Task: estimate the DFT-PBEsol result for BeCd2Te3 in P3m1 (remark: doubtful).
Answer: mean electronic relative permittivity 8.482 and long-wavelength refractive index (mean over directions) 2.913

Q: What does DFT-PBEsol give for KMg2InSe2S2 in Fmm2?
A: The mean electronic relative permittivity is 4.928 and the long-wavelength refractive index (mean over directions) is 2.220.

Task: estimate the DFT (r2SCAN) result for Ba2Sb2O5 in P21/c.
Answer: mean electronic relative permittivity 4.571 and long-wavelength refractive index (mean over directions) 2.138

Q: What does DFT-PBEsol give for SrAl2Te4 in I422?
A: The mean electronic relative permittivity is 8.026 and the long-wavelength refractive index (mean over directions) is 2.833.

Q: What does DFT-PBEsol give for KRbNaInF6 in F-43m?
A: The mean electronic relative permittivity is 2.128, the long-wavelength refractive index (mean over directions) is 1.459 and the birefringence (extraordinary less ordinary index) is 0.000.

Q: What does DFT (r2SCAN) give for Cu2CdTiS4 in I-42m (uniaxial strain ∥ [100]: -1%) (remark: doubtful)?
A: The mean electronic relative permittivity is 9.600 and the long-wavelength refractive index (mean over directions) is 3.098.

Task: estimate the DFT (r2SCAN) result for CsRb2KAu2Bi2 in Pm (remark: doubtful).
Answer: mean electronic relative permittivity 7.412 and long-wavelength refractive index (mean over directions) 2.723

Q: What does DFT-PBEsol give for Na3LaAc2Te6 in C2/m?
A: The mean electronic relative permittivity is 7.057 and the long-wavelength refractive index (mean over directions) is 2.657.

Q: What does AM05+U give for BeZnCd2S2Se2 in Pm?
A: The mean electronic relative permittivity is 6.303 and the long-wavelength refractive index (mean over directions) is 2.511.

Q: What does SG4 give for CsSrI3 in Cmcm?
A: The mean electronic relative permittivity is 3.353 and the long-wavelength refractive index (mean over directions) is 1.831.

Task: estimate the DFT-PBEsol result for CsZnAs in C2/m (at 2 GPa) (remark: doubtful).
Answer: mean electronic relative permittivity 8.030 and long-wavelength refractive index (mean over directions) 2.834

Task: estimate the r²SCAN+D3(BJ)-ATM result for RbGaBr2Cl in P-1.
Answer: mean electronic relative permittivity 2.761 and long-wavelength refractive index (mean over directions) 1.661